Computed values

Crystal & Symmetry & Case & Method & Remark & Lowest resonant phonon-scattering frequency, sharp or broad, from the scattering phase shifts [THz] \\
\hline
bixbyite In2O3 & Ia-3 & Y on In's site, C2-symmetric In site, charge +2 & PBEsol (partly with r2SCAN force constants) + T-matrix & not checked against measurements; the defect's scattering is probably a little low; a charged defect's resonance can depend on the cell's size & 4.6 \\
cubic diamond (carbon) & - & substitutional Rh atom, q = +1 & PBEsol (partly with r2SCAN force constants) + T-matrix & not checked against measurements; from a small supercell, whose images affect the defect strongly & 6.0 \\
monoclinic hafnium(IV) oxide & - & O-site Se, threefold O site, neutral, Se relaxed off-site & PBEsol (partly with r2SCAN force constants) + T-matrix & not checked against measurements; the host's anharmonic force constants fit less well than usual & 3.0 \\
zinc monoxide & - & O-site H, q = +1 & r2SCAN + T-matrix & not checked against measurements; the defect's scattering is probably a little low; a charged defect's resonance can depend on the cell's size; rough, as an atom is too loosely held to be harmonic & 1.0 \\
gallium mononitride & - & Ga-site Li, q = -2 & HSE06 (partly with r2SCAN force constants) + T-matrix & not checked against measurements; the defect's scattering is probably a little low; a charged defect's resonance can depend on the cell's size & 7.8 \\
diamond cubic Si & Fd-3m & interstitial Fe, charge +1, 3 unpaired electrons & HSE06 (partly with r2SCAN force constants) + T-matrix & not checked against measurements; leaves out scattering by the defect's spin or reorientation; rough, as its electronic state depends on the k-points & 2.6 \\
3C-carborundum & - & C-site Ga, q = -1 & HSE06 (partly with r2SCAN force constants) + T-matrix & not checked against measurements; the defect's scattering is probably a little low; a charged defect's resonance can depend on the cell's size & 4.9 \\
aluminium nitride & - & Al-site Co, charge q = 0, 2S = 4 & r2SCAN + T-matrix & not checked against measurements; leaves out scattering by the defect's spin or reorientation & 4.8 \\
germanium & - & substitutional vanadium atom, -1 charge state with 2 unpaired e⁻ & PBEsol (partly with r2SCAN force constants) + T-matrix & not checked against measurements; leaves out scattering by the defect's spin or reorientation; from a small supercell, whose images affect the defect strongly; the host's gap nearly or wholly closes in this functional & 1.9 \\
ZnInGaO4 & R3m & Au on In's site, ordered model, charge +2 & HSE06 (partly with r2SCAN force constants) + T-matrix & not checked against measurements; the defect's scattering is probably a little low; a charged defect's resonance can depend on the cell's size; the change in the bonds probably reaches beyond the atoms calculated; the real, disordered material conducts heat much less well & 2.5 \\
indium monoarsenide & - & In-site C, q = +1 & r2SCAN + T-matrix & not checked against measurements; the defect's scattering is probably a little low; a charged defect's resonance can depend on the cell's size; the host's gap nearly or wholly closes in this functional & 2.6 \\
β-gallium sesquioxide & - & Ga-site Cr, uncharged, at the octahedral gallium position, 3 unpaired e⁻ & HSE06 (partly with r2SCAN force constants) + T-matrix & not checked against measurements; leaves out scattering by the defect's spin or reorientation & 5.2 \\
magnesium monoxide & - & Mg-site Y, q = +1 & r2SCAN + T-matrix & not checked against measurements; the defect's scattering is probably a little low; a charged defect's resonance can depend on the cell's size & 5.6 \\
c-boron nitride & - & interstitial Fe, q = +2 & PBEsol (partly with r2SCAN force constants) + T-matrix & not checked against measurements; the defect's scattering is probably a little low; a charged defect's resonance can depend on the cell's size; from a small supercell, whose images affect the defect strongly; rough, as an atom is too loosely held to be harmonic & 2.0 \\
β-Si3N4 & P63/m & In on Si's site, charge -3, In relaxed off the site, like an interstitial beside a vacancy & PBEsol (partly with r2SCAN force constants) + T-matrix & not checked against measurements; the defect's scattering is probably a little low; a charged defect's resonance can depend on the cell's size; this method makes the pure crystal's conductivity far too high & 2.5 \\
zinc-blende GaSb & F-43m & C on Sb's site, charge -1 & PBEsol (partly with r2SCAN force constants) + T-matrix & not checked against measurements; the defect's scattering is probably a little low; a charged defect's resonance can depend on the cell's size; the host's gap nearly or wholly closes in this functional & 2.4 \\
aluminium antimonide & - & interstitial Zn, charge-neutral & PBEsol (partly with r2SCAN force constants) + T-matrix & not checked against measurements & 3.2 \\
zinc-blende aluminum monophosphide & - & Al-site Y, charge-neutral & HSE06 (partly with r2SCAN force constants) + T-matrix & not checked against measurements; from a small supercell, whose images affect the defect strongly & 2.0 \\
zinc monoselenide & - & Se-site N, q = -1 & r2SCAN + T-matrix & not checked against measurements; the defect's scattering is probably a little low; a charged defect's resonance can depend on the cell's size & 2.9 \\
wurtzite InN & P63mc & Ta on In's site, charge +2 & r2SCAN + T-matrix & not checked against measurements; the defect's scattering is probably a little low; a charged defect's resonance can depend on the cell's size & 5.6 \\
zinc-blende Ge$_{0.5}$Si$_{0.5}$ & #216 & Ge-site O, ordered structure, neutral defect, O relaxed off-site, resembling an interstitial–vacancy pair & HSE06 (partly with r2SCAN force constants) + T-matrix & not checked against measurements; from a small supercell, whose images affect the defect strongly; the real, disordered material conducts heat much less well & 2.2 \\
indium monophosphide & - & interstitial Pt, charge-neutral & r2SCAN + T-matrix & not checked against measurements; rough, as an atom is too loosely held to be harmonic & 0.58 \\
zinc-blende boron monophosphide & - & B-site Ru, q = +1 & HSE06 (partly with r2SCAN force constants) + T-matrix & not checked against measurements; from a small supercell, whose images affect the defect strongly & 3.9 \\
zinc-blende AlAs & F-43m & La on Al's site, neutral & PBEsol (partly with r2SCAN force constants) + T-matrix & not checked against measurements; from a small supercell, whose images affect the defect strongly & 0.86 \\
cubic BAs & F-43m & H on As's site, charge -1, 1 unpaired electron, H relaxed off the site & r2SCAN + T-matrix & not checked against measurements; leaves out scattering by the defect's spin or reorientation & 6.9 \\
alpha-aluminum(III) oxide & #167 & Al-site Au, q = +2 & PBEsol (partly with r2SCAN force constants) + T-matrix & not checked against measurements; the defect's scattering is probably a little low; a charged defect's resonance can depend on the cell's size & 4.3 \\